Calculated properties

With HSE06, we obtain for a N_O center in A-La2O3 (N↑ − N↓ equivalent to 2 μB at q = +3 and 1 μB at q = +2) (remark: one charge is never the lowest (negative U)) a configuration coordinate displacement ΔQ for the +3/+2 transition of 4.62 amu^½ Å and a maximum atomic displacement between charge states +3 and +2 of 0.39 Å.
Calculations on a Cl_P center in zinc-blende InP (q = 0, Cl displaced into an interstitial–vacancy-like geometry, n_def = 1 × 10²⁰ cm⁻³) with HSE06 (partly with r2SCAN force constants) + T-matrix and Boltzmann transport (remark: the same calculation in r2SCAN missed its lab check; rough, as an atom is too loosely held to be harmonic) yield a relative decrease in lattice thermal conductivity κL at room temperature of 80 % and an increase in inverse thermal conductivity at room temperature of 57 m K/kW.
Calculations on an O vacancy near the interface of amorphous Al2O3 on monolayer WSe2 (3.2 Å into the amorphous Al2O3 from interface 1, total charge +1, reaction: H in the O vacancy → the vacancy + H on a nearby anion) with HISS (remark: one path at one site in one model; an end point may not be fully relaxed; may include a change elsewhere in the stack; a higher saddle may be missing; the path dips below its end; not checked against measurements) yield an Ea,rev of 0.69 eV.
Calculations on the reaction SiCl4(g) + H* → SiCl3* + HCl(g) (exchange with a surface group; the two bonds swap partners) at a surface Si atom on hydrogen-terminated Si(001)-2×1 surface (2.36 nm² surface cell) with rev-vdW-DF2//r2SCAN+rVV10 (remark: not checked against measurements) yield an energy barrier measured from the adsorbed state of 1.85 eV, a TS energy vs. separated reactants of 1.55 eV, an activation energy of the reverse reaction starting from the adsorbed products of 1.37 eV and an overall barrier height, largest energy difference between any state and a later, higher one, counting desorption of 1.85 eV.
With r2SCAN+rVV10 on r2SCAN geometries, we obtain for the recoil ejection of O from the surface of fluorinated bixbyite-type Y2O3(111) with a bridging F density of 3.1 nm⁻² (momentum imparted along the outward normal to O lying 1.78 Å below the uppermost atom and held to the surface by 4 O-Y bonds, 1.94 nm² surface cell at 0 K) (remark: not checked against measurements) a ΔE for removal of neutral O to infinity (all atoms frozen) of 9.93 eV.
With HSE06 on r2SCAN geometries, we obtain for an O atom (bonded to 4 In; 3.12 Å from the defect) at an O vacancy (charge +2; the missing O was bonded to 4 In; nearest metals In at 2.3 Å, In at 2.4 Å, In at 2.5 Å, In at 2.8 Å and In at 3.0 Å) in amorphous In-Ga oxide (In:Ga = 2:1) (remark: such values missed their lab check; a learned potential made the glass) an electric quadrupole coupling constant C_Q of the O-17 nucleus of 4.27 MHz.
Calculations on a nearest-neighbor H_i–F_O pair in ordered Hf0.5Zr0.5O2 (space group Pc, no. 7) (O site, 1 Hf + 2 Zr neighbours at a mean 2.11 Å, net moment 0 μB at charge 0 and 1 μB at charge -1) with HSE06 (remark: one charge is never the lowest (negative U); such energies were too low in their lab check) yield a Franck-Condon photoionization energy for electron release from charge -1 of 1.32 eV.
Calculations on a Co_Ga center in beta-Ga2O3 (space group C2/m, no. 12) (Ga site type: 6 × O at mean 2.00 Å, spin polarization 0 μB at q = 0 and 1 μB at q = -1, metastable minimum used for q = -1) with r2SCAN (remark: the spin is unsure; a lower electronic state was found; from an extrapolated curve; such values missed their lab check) yield an E(q = -1, Req of q = 0) − E(q = -1, Req of q = -1) of 1.08 eV and a Huang–Rhys factor on the q = -1 potential energy surface, starting from the q = 0 structure of 21.
Calculations on a freestanding (110)-oriented rutile SnO2 (P42/mnm) film 6 cation layers thick (2×1 lateral cell (43 Å²), no adsorbates, 1 substitutional Ti at Sn sites, dopants in cation layer 1 from the surface) with LDA on r2SCAN+rVV10 geometries (remark: the same calculation in r2SCAN+rVV10 missed its lab check) yield an E_seg (vs. middle of the film, negative = favorable) of -0.556 eV per Ti.
Calculations on the surface reaction Ir(CH2CHCH2)3(ads) → Ir(CH2CHCH2)2(ads) + CH2CHCH2(ads) on NH-covered Ir(111) (3.7 NH per nm²) (surface cell area 1.61 nm²) with rev-vdW-DF2 (remark: this method missed its lab check on clean surfaces' barriers; counts from the reactant's rearranged layer; the top may be too high, as its layer is in a higher form than the reactant's; the search may have missed a lower arrangement of the layer; DFT didn't follow the whole path; the saddle is mainly another motion than the bond's breaking; it binds differently on the clean surface; the clean surface's value is doubtful) yield a transition-state destabilisation relative to the clean surface, both energies referenced to the gas (positive = less stable) of 1.31 eV.
With DD-RSH-CAM, we obtain for a Pt_Si center in tetragonal HfSiO4 (space group I41/amd, no. 141) a closest platinum–oxygen distance, charge state -1 of 1.91 Å, a Pt displacement from the ideal lattice site, charge state -1 of 0.00 Å, a closest platinum–oxygen distance, charge state -2 of 1.97 Å, a Pt displacement from the ideal lattice site, charge state -2 of 0.00 Å, a closest platinum–oxygen distance, charge state -3 of 1.93 Å and a Pt displacement from the ideal lattice site, charge state -3 of 0.84 Å.
With r2SCAN, we obtain for Pt (space group Fm-3m) (in tension along [100], other stresses relaxed) (remark: a lower, probably false magnetic state was set aside; past the first instability in r2SCAN) a strain energy at 7.5% tensile strain of 35.5 meV/atom, a strain energy at 10% tensile strain of 62.3 meV/atom, a strain energy at 12.5% tensile strain of 96.7 meV/atom, a strain energy at 15% tensile strain of 138.8 meV/atom, a strain energy at 17.5% tensile strain of 187.6 meV/atom and a strain energy at 20% tensile strain of 241.4 meV/atom.
With r2SCAN-D4//ωB97X-D3(BJ), we obtain for the gas-phase dissociative electron attachment e⁻ + GaH2(hmds) → GaH(hmds)⁻ + H (hmds: bis(trimethylsilyl)amido) (remark: not checked against measurements) a thermochemical onset at 0 K of 1.67 eV.
With r2SCAN+rVV10, we obtain for the band of the O-H stretch of hydrogen-bonded OH bonded to Ga and In (one mode per cell) at the reacting site after the step O-MoO2Cl* + H2O → O-MoO2(OH)* + HCl (earlier: MoO2Cl2 binds at O-H and loses Cl as HCl) on amorphous InGaZnO4 with 6.9 OH per nm² (1.2 nm² cell) (remark: one small patch, and a learned potential made the glass; the product may have lower forms) an average bond length for the stretching mode of 0.972 Å, a Cartesian interatomic force constant along the bond of 44.8 eV/Å² and a H···O hydrogen-bond length of 2.03 Å.
With r2SCAN+rVV10, we obtain for a short-circuited Ir(111)/Hf0.5Zr0.5O2(111)/Ir(111) capacitor with the film in the ferroelectric Pca2_1 phase (film 10 cation planes thick, ordered alloying, fcc Ir at the film's in-plane lattice constant, sharp monodomain, cubic fluorite reference for P, at the film–Ir interface P points toward) (remark: not checked against measurements) an interfacial O–Ir contact density (O in the film, Ir in the electrode) of 6.6 per nm², a shortest distance from a film oxygen atom to an electrode iridium atom of 2.03 Å, a mean interfacial bond length between film O and electrode Ir of 2.08 Å, an interfacial Zr–Ir contact density (Zr in the film, Ir in the electrode) of 15.5 per nm², a shortest distance from a film zirconium atom to an electrode iridium atom of 2.88 Å and a mean interfacial bond length between film Zr and electrode Ir of 3.31 Å.
With LAK, we obtain for La_Ti in an amorphous-HfO2 stack between TiN(001) electrodes carrying 5.2×10¹⁴ additional O per cm² (N = 8.6×10¹³ cm⁻², 1.2 Å from the electrode's outermost plane at interface 1, site with 5 N and 1 O bonds) (remark: one site in one model) a charge state of the La atom by Bader charge partitioning of 2.09 e.